First-principles data

* gaseous SiHBr2⁺, singlet, cation of: dibromosilyl radical: ωB97X-D3(BJ) charge on the Si atom from Hirshfeld population analysis (HPA) 0.59 e, charge on the H atom from Hirshfeld population analysis (HPA) 0.03 e, Hirshfeld net atomic charge on each bromine 0.19 e
* bond-breaking step MoO2Br2* → MoOBr2* + O* on oxygen-precovered molybdenum (110), 10.7 O nm⁻², supercell area of 1.12 nm²: harmonic transition-state theory on RPBE//rev-vdW-DF2 (remark: the layer has a lower arrangement that the search missed; the saddle has no imaginary mode on a rigid slab; the layer rearranges into a higher form than its reference, and a lower one may exist; an earlier saddle may be higher; may be too fast, as any rise to the separated fragments isn't counted) log10(reaction probability per collision from the gas) at 300 °C, site blocking by the layer ignored -7.6
* second intermediate in the aqueous cleavage of the Si-O bond of Si(OH)3-OC2H5 (a cluster model of deposited SiO2) by HF2⁻, 3 further explicit waters, etchant at 1 mol/L, associative path; at this point: adduct: B3LYP-D4/C-PCM length of the Si–O bond to the leaving group 1.873 Å, interatomic distance between Si and F in the new bond 1.703 Å, angle between the newly formed bond and the leaving-group bond 179 deg
* substitutional Ge_Zr defect at the (010) 180° domain wall of Pca2_1 ZrO2, tetragonal order reversed and polar layers in registry across the DW (local Pbca structure), defect charge 0, site (0, 0, 0) of the nonpolar reference cell, 1 defect/54 Å² of DW: HSE06 on r2SCAN+rVV10 geometries (remark: not checked against measurements) defect binding energy at the domain wall, where positive values favour binding -0.003 eV, absolute value of the defect energy difference between the two domains 0.000 eV
* Ti-doped polar orthorhombic ZrO2 (Pca2₁) with Ti on 6.25% of cation sites, zero pressure, single Zr30Ti2O64 SQS realization, lowest switching path found with all atoms free to move independently, 32 f.u.: HSE06 on r2SCAN+rVV10 geometries (remark: not checked against measurements; the saddle is unconfirmed) activation barrier for ferroelectric switching 24.6 meV per formula unit
* clean (110) surface of GaAs, reaction PH3(g) → PH2* + H* (dissociative adsorption; PH2 goes to the Ga atom and H to the As atom) at two bonded surface atoms (bare Ga and bare As), 1.35 nm² supercell: r2SCAN+rVV10 TS distance between the P and Ga atoms that become bonded 2.37 Å, TS distance between the H and As atoms that become bonded 1.74 Å, R(P-H) in the transition-state geometry, bond broken 1.83 Å, lower bound on the imaginary vibrational wavenumber of the transition state 865 cm^-1
* the gas-phase dissociative electron attachment e⁻ + BCl2(OH) → BCl(OH)⁻ (as loosely held pieces) + Cl: CCSD(T)//ωB97X-D3(BJ) (remark: not checked against measurements) thermochemical reaction threshold ΔE(0 K) 3.08 eV
* amorphous Si3N4 with surface concentrations [F] = 4.3 nm⁻² and [NH] = 4.3 nm⁻², etch step (*N)3SiF + HF(g) + HF(g) → (*N)2SiF2 + *NH + HF(g) (HF breaking the Si-N back bond, with a second HF as the proton's relay), at the silicon atom that originally has one 1.58 Å Si-F bond and 1.73, 1.77 and 1.80 Å Si-N bonds, losing the 1.80 Å bond, 1.16 nm² per cell: r2SCAN+rVV10 (remark: its edge-sharing tetrahedra may be unusually reactive; one patch of a glass that a learned potential made; one site of one small amorphous model; the surface is metastable, as it has a lower form) highest occupied energy level of the slab relative to vacuum after the reaction step and removal of any gaseous product -6.29 eV, lowest unoccupied energy level of the slab relative to vacuum after the reaction step and removal of any gaseous product -2.10 eV, outward dipole difference per cell, μ_final − μ_initial, between the surfaces after and before the step, with any gaseous product desorbed -0.02 e Å
* gas-phase oxidative addition of HCl to Ru(dmbd)(CO)2 to give RuH(dmbd)Cl(CO)2, dmbd: 2,3-dimethylbutadiene: ωB97X-D3(BJ) Hirshfeld charge of Ru in the first reactant 0.30 e, R_Cl–H (reacting bond in reactant 2) 1.28 Å, MBO of the reacting Cl–H bond in reactant 2 0.99, q_Hirshfeld(Cl) in reactant 2 -0.13 e
* bare Si(100) in the p(2×2) buckled-dimer reconstruction, C atom (in CH3; bonded to 3 H, and to Si of the surface) of reacted AlHMe2 (split into CH4Al (on Si) and CH3 (on Si)), at a coverage of 0.85/nm²: r2SCAN on r2SCAN+rVV10 geometries (remark: other products may be lower) Bader charge on C in the ground state -0.73 e, Bader charge of C with the core hole (hole charge included) -1.38 e, ΔN_Bader of the adsorbate (core-hole state minus ground state, overestimates charge transfer) 0.29
* Zr4Al3 (P6/mmm), aluminum interstitial, two Al atoms sharing one Al site, pair axis roughly ∥ ⟨112⟩: r²SCAN Ω_rel (supercell size: 112 sites) 23.4 Å^3
* amorphous In-Ga-Zn oxide (In:Ga:Zn = 1:1:2), O atom (neighbours Ga at 1.87 Å (which has 4 O), Zn at 1.99 Å (4 O), In at 2.09 Å (4 O), Zn at 2.28 Å (5 O); 3.78 Å from the defect) at an O vacancy holding one H (charge 0; as H on metal; the missing O was bonded to 2 In and 2 Zn; nearest metals In at 1.9 Å, Zn at 2.0 Å, Zn at 2.2 Å, In at 2.7 Å and Zn at 3.5 Å): r²SCAN (remark: a learned potential made the glass; this form is never the stable one in HSE06) s-projected atomic spin population (PAW sphere) 0.004 electrons, l = 1 projected spin population in the atom's PAW augmentation sphere 0.047 electrons
* bare RuAl (110) substrate, C atom (in C12H13Ru; bonded to H, 2 C and Ru, and to Ru of the surface) of reacted (benzene)(1,3-cyclohexadiene)ruthenium (split into C12H13Ru (on Al and Ru) and H (on Ru)), at a coverage of 1.00/nm²: PBEsol ΔSCF on r2SCAN+rVV10 geometries (remark: not checked against measurements; other products may be lower) core-level C 1s binding-energy shift (relative to C bonded to H, 2 C and Ru in gaseous Ru(C6H6)(chd), 1.42, 1.43 and 2.13 Å from its heavy neighbours, after adding the adsorbate-free surface's work function) -0.26 eV
* cyclo[CH(CH3)CH2CH2CH2CH2] adsorbed on Ir(211): optB88-vdW//rev-vdW-DF2 (remark: the same calculation in rev-vdW-DF2 missed its lab check) Ead (negative = bound) -0.95 eV, formation energy ΔEf with respect to gaseous CH4 and H2 3.07 eV
* the reaction CHCCHC* → CCHC* + CH* on Ni(111): rev-vdW-DF2 (remark: this method missed its lab check) activation barrier relative to the adsorbed reactant 1.27 eV
* Hf(NH)Cl4 adsorbed on the Hf/N-terminated HfN(100) surface: rev-vdW-DF2 (remark: the program warned about an electronic state) shortest Hf–N bond length between adsorbate and surface 2.33 Å, shortest Hf-Hf bond length at the adsorbate/surface interface 3.21 Å, shortest Cl–Hf bond length between adsorbate and surface 2.54 Å, shortest N–Hf bond length between adsorbate and surface 2.07 Å, r_max(Hf–Cl), adsorbate-internal bonds 2.70 Å, d(Hf–N) in the adsorbate 2.00 Å
* interstitial O near the a-HfO2/a-In3GaZn2O8 interface, 1.8 Å into the amorphous In3GaZn2O8 from interface 1, bonded to 1 Hf + 1 In + 1 O at charge +2, bonded to 2 Hf + 1 Zn at charge -2: HSE06 (remark: one site in one model; its depth differs with its charge; this method missed its lab check) A_iso(17O) of the atom with the highest spin population, q = +1 -46.0 MHz
* gas-phase reaction Si3H8 + NH3 → SiH(SiH3)2(NH2) + H2: PBE0-D3(BJ) (remark: not checked against measurements; the barrier from the reactants' complex may be much higher) ΔH^‡ at 298 K for one step, referenced to isolated reactants 137.5 kJ mol⁻¹, Eyring activation entropy of one step at 298 K and 1 bar, with separated reactants as reference -156 J/(mol K)
* anatase TiO2(101) without adsorbates, reaction Ti(HCOO)4* + 4 H* (on O) → Ti vacancy holding 4 H + Ti(HCOO)4(g) at a top Ti atom (originally bonded to 5 O), 1.55 nm² supercell: r2SCAN+rVV10 (remark: not checked against measurements; the last uptake includes an O atom's return to its site) energy cost of releasing the etch product from the surface into the gas phase 3.65 eV
* reaction CF3CF2CHF2(g) + e⁻ → CF3CF2CHF⁺(g) + F⁻(g) + e⁻, parent molecule: 1,1,1,2,2,3,3-heptafluoropropane: B2GP-PLYP-D3(BJ)//ωB97X-D3(BJ) (remark: not checked against measurements) thermochemical reaction threshold ΔE(0 K) 11.10 eV
* gas-phase reaction CoCp2 + SiH(NH2)3 → CoHCp + Si(NH2)3(cyclo[CHCHCHCHCH]), second reactant: a molecular model of a hydride on nitride; surface modeled: silicon nitride: PBE0-D3(BJ)//ωB97X-D3(BJ) (remark: not checked against measurements) heat of reaction ΔH at 298 K 130.1 kJ mol⁻¹
* interstitial O2 in a-InGaZnO with In:Ga:Zn = 1:3:2, charge -2, as a peroxide ion, with O bonded to Zn at 1.99 Å, Ga at 2.09 Å, Ga at 2.29 Å, and O bonded to Zn at 2.11 Å, Ga at 2.12 Å, In at 2.34 Å: r²SCAN (remark: a learned potential made the glass) r(O–O) 1.471 Å, highest local vibrational mode frequency of the defect (harmonic, frozen host) 892 cm^-1, mean atoms-in-molecules (AIM) charge of that oxygen -0.72 e
* amorphous In-Ga-Zn oxide (In:Ga:Zn = 2:3:1), O atom (bonded to 1 In and 2 Ga; 2.56 Å from the defect) at interstitial H (charge +1; as a hydroxyl; nearest metals Ga at 2.4 Å, In at 2.6 Å, In at 2.9 Å, Zn at 3.0 Å and Ga at 3.1 Å): HSE06 on r2SCAN geometries (remark: such values missed their lab check; a learned potential made the glass; includes a lasting rearrangement of the glass) oxygen-17 quadrupolar coupling C_Q 5.43 MHz
* Li2IrIn (F-43m), geometry optimized at the r²SCAN level: PBEsol ρ₀λ product (constant mean free path approximation) 11.5 ×10⁻¹⁶ Ω m²